| compound | case | method | remark | result |
|---|---|---|---|---|
| low-density non-crystalline InGaZnO4 (mass density 5.53 g/cm³) | O atom (bonded to 1 Ga and 3 Zn; 3.79 Å from the defect) at interstitial H (charge -1; as a hydroxyl; nearest metals In at 2.5 Å, Ga at 2.5 Å, Ga at 2.6 Å, Zn at 2.6 Å and In at 3.1 Å) | r²SCAN | such values missed their lab check; a learned potential made the glass; metals trap two of the electrons, and in HSE06 such forms are almost never as stable as charge +1; includes a lasting rearrangement of the glass | quadrupole coupling C_Q of ¹⁷O 1.69 MHz; field-gradient asymmetry η 0.42 |
| amorphous indium gallium oxide with an atomic In:Ga ratio of 3:1 | O atom (bonded to 3 In and 1 Ga; to 2 In and 1 Ga without the defect; 3.60 Å from the defect) at an O vacancy holding one H (charge -1; as H on metal; the missing O was bonded to 4 In; nearest metals Ga at 1.6 Å, In at 2.2 Å, In at 2.3 Å, In at 2.6 Å and In at 3.7 Å) | HSE06 on r2SCAN geometries | such values missed their lab check; a learned potential made the glass; it may ionize in a larger cell; metals trap two of the electrons, and in HSE06 such forms are almost never as stable as charge +1 | quadrupole coupling C_Q of ¹⁷O -2.49 MHz |
| a-In–Ga–Zn–O with cation ratio In:Ga:Zn = 2:1:3 | O atom (bonded to 1 In and 2 Zn at 1.84 to 2.11 Å), defect-free, quenched sample 2 | r²SCAN | such values missed their lab check; a learned potential made the glass | quadrupole coupling C_Q of ¹⁷O 4.02 MHz; field-gradient asymmetry η 0.36 |
| amorphous indium zinc oxide with an atomic In:Zn ratio of 1:5 | O atom (bonded to 2 In and 1 Zn; to 3 In and 1 Zn without the defect; 2.91 Å from the defect) at an O vacancy (charge +2; the missing O was bonded to 3 In and 2 Zn; nearest metals In at 2.5 Å, In at 2.5 Å, Zn at 2.5 Å, In at 2.6 Å and Zn at 2.7 Å) | LAK on r2SCAN geometries | such values missed their lab check; a learned potential made the glass; the sign means little, as η is near 1 | quadrupole coupling C_Q of ¹⁷O -4.39 MHz |
| amorphous In-Zn oxide (In:Zn = 1:3) | O atom (bonded to 3 Zn at 1.86 to 1.95 Å), defect-free, quenched sample 1 | r2SCAN with semicore states | such values missed their lab check; a learned potential made the glass | quadrupole coupling C_Q of ¹⁷O 2.87 MHz |
| amorphous indium gallium oxide with an atomic In:Ga ratio of 1:1 | O atom (bonded to 1 In and 2 Ga at 1.80 to 2.05 Å), defect-free, quenched sample 1 | HSE06 on r2SCAN geometries | such values missed their lab check; a learned potential made the glass | quadrupole coupling C_Q of ¹⁷O 5.97 MHz |
| amorphous indium zinc oxide with an atomic In:Zn ratio of 1:1 | O atom (bonded to 2 In and 2 Zn at 1.93 to 2.27 Å), defect-free, quenched sample 4 | r2SCAN with semicore states | such values missed their lab check; a learned potential made the glass | quadrupole coupling C_Q of ¹⁷O -1.01 MHz |
| amorphous gallium zinc oxide with an atomic Ga:Zn ratio of 1:2 | O atom (bonded to 1 Ga and 2 Zn; 3.02 Å from the defect) at interstitial H (charge -1; as H on metal; nearest metals Ga at 1.5 Å, Zn at 2.2 Å, Zn at 2.3 Å, Zn at 2.9 Å and Zn at 3.4 Å) | LAK on r2SCAN geometries | such values missed their lab check; a learned potential made the glass; usually not the lowest form at this charge | quadrupole coupling C_Q of ¹⁷O -3.47 MHz |